First-principles data

transition-state theory on rev-vdW-DF2//r2SCAN+rVV10 run on methylated a-SiO₂ (SiOCH model) with 2.8 Si-CH₃ and 1.4 OH per nm², reaction O-H* + Hf(OiPr)4 → O-Hf(OiPr)3* + iPrOH (Hf(OiPr)4 = tetraisopropoxohafnium), at a gas pressure of 10 Pa, in a 1.45 nm² simulation cell (remark: this method missed its lab check on sticking probabilities; one patch of a glass that a learned potential made; the slab may have a lower form) finished: log10 of net reaction events per site per second at 150 °C, disregarding competing reactions = 4.1, log10 of net reaction events per site per second at 250 °C, disregarding competing reactions = 4.0, log10 of net reaction events per site per second at 350 °C, disregarding competing reactions = 3.1, log10 of net reaction events per site per second at 450 °C, disregarding competing reactions = 2.0
DFT-r2SCAN run on amorphous InGaZnO₄, Ga atom (with a share of the trapped electrons; neighbours O at 1.85, 1.86 and 1.93 Å; nearest metal Zn at 2.50 Å; 2.21 Å from the defect) at interstitial H (charge -1; as a hydroxyl; nearest metals Ga at 2.2 Å, Zn at 2.3 Å, Ga at 2.7 Å, Ga at 2.7 Å and In at 3.0 Å) (remark: not checked against measurements; a learned potential made the glass; metals trap two of the electrons, and in HSE06 such forms are almost never as stable as charge +1; without the cell's charged background, about 0.2 eV higher per unit of positive charge; with the core hole its sign may differ) finished: initial-state Ga 1s binding energy relative to the average for gallium in the defect-free film = 0.11 eV, initial-state gallium 1s core-electron binding energy minus that of the same atom without the defect = 0.01 eV
optB88-vdW//r2SCAN+rVV10 run on amorphous HfO₂ with 6.7×10¹⁴ OH/cm², reaction O-H* + Hf(MeCp)2Me2 → O-Hf(MeCp)Me2* + MeCpH (Hf(MeCp)2Me2 = dimethylbis(methylcyclopentadienyl)hafnium) at a full inhibitor layer of aniline (bound by aniline + OH* → C6H6N* + H2O; 4.2 per nm²), surface cell area 1.19 nm² (remark: not checked against measurements; from a constrained structure, not a true saddle; one patch of a glass that a learned potential made) finished: transition-state energy relative to the separated reactants = 5.64 eV, ΔE‡ shift of the TS level by the inhibitor (inhibited − uninhibited, best site on each) = 5.85 eV
RPBE//rev-vdW-DF2 run on CHCHC(C)O on Ru(10-15) (remark: the same calculation in rev-vdW-DF2 missed its lab check) finished: formation energy relative to CH₄(g), H₂O(g) and H₂(g) = 5.43 eV